First-principles data

Task: estimate the PET-OMAD-S (machine-learned potential) result for CuAgCdSiS₂Te₂ (C2, monoclinic).
Answer: G_Hill 17.52 GPa, VRH-averaged elastic modulus E 47.63 GPa, highest zone-center phonon frequency of the computed cell 436.5 cm^-1, mixing energy relative to Cu₂CdSiS₂Te₂ and Ag₂CdSiS₂Te₂ in the Fmm2 structure -0.612 meV/atom, Hill-averaged Poisson ratio 0.359 and longitudinal acoustic velocity (polycrystalline average) 3.839 km/s

Q: What does PET-OMat-S (machine-learned potential) give for Ag₂CuSnS₄ (Fmm2, orthorhombic)?
A: The G_Hill is 16.94 GPa, the VRH-averaged elastic modulus E is 46.35 GPa, the highest zone-center phonon frequency of the computed cell is 303.2 cm^-1, the Hill-averaged Poisson ratio is 0.368, the longitudinal acoustic velocity (polycrystalline average) is 4.101 km/s and the isotropic aggregate V_S is 1.873 km/s.

Q: What does SevenNet-0 (machine-learned potential) give for Pt₃Se₈ (R3̄, rhombohedral)?
A: The G_Hill is 11.18 GPa, the VRH-averaged elastic modulus E is 31.02 GPa, the c11 is 56.56 GPa, the c12 is 35.39 GPa, the c13 is 42.73 GPa and the c33 is 61.94 GPa.

Q: What does DFT (PBEsol) give for Y₅LuN₆ (C2/m, monoclinic)?
A: The G_Hill is 132.3 GPa, the VRH-averaged elastic modulus E is 316.5 GPa, the Hill-averaged Poisson ratio is 0.196, the longitudinal acoustic velocity (polycrystalline average) is 7.118 km/s, the isotropic aggregate V_S is 4.378 km/s and the Debye temperature Θ_D from the average sound velocity is 595.4 K.

Task: estimate the PET-OMat-S (machine-learned potential) result for La₂Rh₃Ge (R3̄m, rhombohedral).
Answer: G_Hill 30.80 GPa, VRH-averaged elastic modulus E 84.74 GPa, c11 170.9 GPa, c12 59.21 GPa, c13 94.34 GPa and c33 200.4 GPa

Task: estimate the DFT (PBEsol) result for Y₃Ru₂Au (P4/mmm, tetragonal).
Answer: G_Hill 44.24 GPa, VRH-averaged elastic modulus E 117.4 GPa, c11 199.3 GPa, c12 55.24 GPa, c13 87.70 GPa and c33 158.7 GPa

Task: estimate the GFN1-xTB (tight binding) result for SnSi₅ (P3m1, trigonal).
Answer: G_Hill 36.77 GPa, VRH-averaged elastic modulus E 94.92 GPa, c11 128.1 GPa, c12 49.81 GPa, c13 43.11 GPa and c33 152.8 GPa

Task: estimate the MACE-MPA-0 (machine-learned potential) result for Ba₄B₂O₆BrCl (P3m1, trigonal).
Answer: G_Hill 18.88 GPa, VRH-averaged elastic modulus E 48.98 GPa, highest zone-center phonon frequency of the computed cell 1163 cm^-1, mixing energy relative to Ba₂BO₃Br and Ba₂BO₃Cl in the P3̄m1 structure 1.701 meV/atom, Hill-averaged Poisson ratio 0.297 and longitudinal acoustic velocity (polycrystalline average) 3.873 km/s

Q: What does PET-OMAD-S (machine-learned potential) give for Ga₂Al₃P₃As₂ (Imm2, orthorhombic)?
A: The G_Hill is 40.12 GPa, the VRH-averaged elastic modulus E is 102.1 GPa, the Hill-averaged Poisson ratio is 0.273, the estimated Vickers hardness (empirical correlation) is 6.058 GPa, the longitudinal acoustic velocity (polycrystalline average) is 5.960 km/s and the isotropic aggregate V_S is 3.331 km/s.

Q: What does PET-OMAD-S (machine-learned potential) give for La2CaSnO6 (R-3)?
A: The G_Hill is 58.41 GPa, the VRH-averaged elastic modulus E is 150.1 GPa, the c11 is 220.9 GPa, the c12 is 96.69 GPa, the c13 is 64.26 GPa and the c33 is 171.0 GPa.

Task: estimate the PET-OMAD-S (machine-learned potential) result for BeRu3Ti4 (Im-3m).
Answer: G_Hill 85.27 GPa, VRH-averaged elastic modulus E 221.2 GPa, highest zone-center phonon frequency of the computed cell 434.8 cm^-1, mixing energy relative to BeTi and RuTi in the Pm3̄m structure 55.37 meV/atom, Hill-averaged Poisson ratio 0.297 and longitudinal acoustic velocity (polycrystalline average) 6.258 km/s

Q: What does PET-OMat-S (machine-learned potential) give for CaRu2GeAs (I4mm)?
A: The G_Hill is 57.21 GPa, the VRH-averaged elastic modulus E is 144.8 GPa, the c11 is 211.0 GPa, the c12 is 73.37 GPa, the c13 is 59.87 GPa and the c33 is 139.1 GPa.

Task: estimate the PET-OMAD-S (machine-learned potential) result for chalcopyrite BeSiAs₂.
Answer: G_Hill 51.66 GPa, VRH-averaged elastic modulus E 126.4 GPa, c11 123.2 GPa, c12 51.54 GPa, c13 52.91 GPa and c33 125.4 GPa

Task: estimate the PET-OMat-S (machine-learned potential) result for Sc₂AgGa₃ (P3m1, trigonal).
Answer: G_Hill 49.39 GPa, VRH-averaged elastic modulus E 122.9 GPa, c11 151.9 GPa, c12 65.17 GPa, c13 42.73 GPa and c33 124.0 GPa

Task: estimate the PET-MAD-S 1.6 (machine-learned potential) result for LuInV₂O₈ (I4̄m2, tetragonal) (remark: doubtful: the cell is unstable against strain in DFT).
Answer: G_Hill 38.44 GPa, VRH-averaged elastic modulus E 106.4 GPa, Hill-averaged Poisson ratio 0.384, longitudinal acoustic velocity (polycrystalline average) 5.938 km/s, isotropic aggregate V_S 2.582 km/s and Debye temperature Θ_D from the average sound velocity 374.4 K

Task: estimate the MACE-MPA-0 (machine-learned potential) result for WNi₃ (P6₃/mmc, hexagonal).
Answer: G_Hill 89.82 GPa, VRH-averaged elastic modulus E 236.7 GPa, c11 336.1 GPa, c12 146.7 GPa, c13 144.4 GPa and c33 410.4 GPa

Q: What does PET-OMat-S (machine-learned potential) give for TiRhAl₂ (P4mm, tetragonal)?
A: The G_Hill is 54.35 GPa, the VRH-averaged elastic modulus E is 142.6 GPa, the c11 is 174.1 GPa, the c12 is 121.5 GPa, the c13 is 108.5 GPa and the c33 is 132.7 GPa.

Q: What does PET-OMat-S (machine-learned potential) give for Hg₅S₄Se (Imm2, orthorhombic)?
A: The G_Hill is 16.49 GPa, the VRH-averaged elastic modulus E is 44.33 GPa, the Hill-averaged Poisson ratio is 0.344, the longitudinal acoustic velocity (polycrystalline average) is 3.092 km/s, the isotropic aggregate V_S is 1.508 km/s and the Debye temperature Θ_D from the average sound velocity is 166.7 K.

Q: What does SevenNet-0+D3(BJ) (machine-learned potential) give for GeZrSnO₆ (Cm, monoclinic)?
A: The G_Hill is 48.83 GPa, the VRH-averaged elastic modulus E is 131.3 GPa, the highest zone-center phonon frequency of the computed cell is 742.9 cm^-1, the Hill-averaged Poisson ratio is 0.344, the longitudinal acoustic velocity (polycrystalline average) is 6.038 km/s and the isotropic aggregate V_S is 2.941 km/s.

Q: What does SevenNet-l3i5 (machine-learned potential) give for Fe₂Ni₃Pt (P4/mmm, tetragonal)?
A: The G_Hill is 76.11 GPa, the VRH-averaged elastic modulus E is 206.3 GPa, the c11 is 369.7 GPa, the c12 is 130.8 GPa, the c13 is 212.1 GPa and the c33 is 290.1 GPa.

Q: What does PET-MAD-S 1.6+D3(BJ) (machine-learned potential) give for LiCuInAlTe₄ (I4̄, tetragonal)?
A: The G_Hill is 16.42 GPa, the VRH-averaged elastic modulus E is 43.26 GPa, the c11 is 51.87 GPa, the c12 is 32.41 GPa, the c13 is 33.11 GPa and the c33 is 54.94 GPa.

Q: What does PET-OMat-S (machine-learned potential) give for LaBrI₂ (P2₁/m, monoclinic)?
A: The G_Hill is 9.99 GPa, the VRH-averaged elastic modulus E is 25.24 GPa, the Hill-averaged Poisson ratio is 0.264, the longitudinal acoustic velocity (polycrystalline average) is 2.447 km/s, the isotropic aggregate V_S is 1.387 km/s and the Debye temperature Θ_D from the average sound velocity is 136.8 K.

Q: What does PET-MAD-S 1.6 (machine-learned potential) give for TaZr₂Si₃C₆ (P3m1, trigonal)?
A: The G_Hill is 45.99 GPa, the VRH-averaged elastic modulus E is 127.1 GPa, the c11 is 324.6 GPa, the c12 is 94.93 GPa, the c13 is 100.4 GPa and the c33 is 378.8 GPa.

Q: What does PET-OMAD-S (machine-learned potential) give for Mg₃Cd₃Zn₄Sn₂ (I4/mmm, tetragonal)?
A: The G_Hill is 13.58 GPa, the VRH-averaged elastic modulus E is 37.71 GPa, the highest zone-center phonon frequency of the computed cell is 222.0 cm^-1, the Hill-averaged Poisson ratio is 0.389, the longitudinal acoustic velocity (polycrystalline average) is 3.392 km/s and the isotropic aggregate V_S is 1.447 km/s.

Q: What does PET-OMat-S (machine-learned potential) give for CuAuIn4 (P4/mmm)?
A: The G_Hill is 22.54 GPa, the VRH-averaged elastic modulus E is 59.26 GPa, the c11 is 82.23 GPa, the c12 is 35.02 GPa, the c13 is 40.61 GPa and the c33 is 83.25 GPa.

Q: What does PET-OMAD-S (machine-learned potential) give for Ba₃SnTe₄ (Pm3̄m, cubic)?
A: The G_Hill is 16.43 GPa, the VRH-averaged elastic modulus E is 42.51 GPa, the highest zone-center phonon frequency of the computed cell is 118.7 cm^-1, the Hill-averaged Poisson ratio is 0.293, the longitudinal acoustic velocity (polycrystalline average) is 3.203 km/s and the isotropic aggregate V_S is 1.733 km/s.

Q: What does PET-MAD-S 1.6 (machine-learned potential) give for Zr2GeC (R-3m)?
A: The G_Hill is 61.29 GPa, the VRH-averaged elastic modulus E is 161.9 GPa, the c11 is 256.7 GPa, the c12 is 84.81 GPa, the c13 is 123.5 GPa and the c33 is 182.4 GPa.

Task: estimate the PET-OMat-S (machine-learned potential) result for YIrP₂ (I4̄m2, tetragonal).
Answer: G_Hill 56.39 GPa, VRH-averaged elastic modulus E 147.9 GPa, c11 177.7 GPa, c12 85.64 GPa, c13 110.0 GPa and c33 234.6 GPa

Task: estimate the DFT (PBEsol) result for Ca₃Hg₂P₄ (C2/m, monoclinic).
Answer: G_Hill 31.23 GPa, VRH-averaged elastic modulus E 79.53 GPa, Hill-averaged Poisson ratio 0.274, longitudinal acoustic velocity (polycrystalline average) 4.245 km/s, isotropic aggregate V_S 2.370 km/s and Debye temperature Θ_D from the average sound velocity 282.9 K

Q: What does PET-OMAD-S (machine-learned potential) give for GaSc2In2N5 (C2/m)?
A: The G_Hill is 108.9 GPa, the VRH-averaged elastic modulus E is 273.7 GPa, the Hill-averaged Poisson ratio is 0.257, the longitudinal acoustic velocity (polycrystalline average) is 7.055 km/s, the isotropic aggregate V_S is 4.036 km/s and the Debye temperature Θ_D from the average sound velocity is 593.0 K.

Task: estimate the MACE-MPA-0 (machine-learned potential) result for Ti2ZnGe (I4/mmm).
Answer: G_Hill 64.82 GPa, VRH-averaged elastic modulus E 167.1 GPa, c11 172.9 GPa, c12 98.39 GPa, c13 109.9 GPa and c33 216.0 GPa

Task: estimate the PET-OMat-S (machine-learned potential) result for Hg₂Zn₂Se₃Te (P4̄m2, tetragonal).
Answer: G_Hill 18.66 GPa, VRH-averaged elastic modulus E 49.26 GPa, c11 74.70 GPa, c12 23.60 GPa, c13 38.18 GPa and c33 62.13 GPa